r²SCAN run on Sc2ZnIn2 (space group Amm2) finished: In 5p PDOS per atom integrated over occupied states = 2.7, normalized first moment of the occupied In 5p projected density of states about EF = -2.68 eV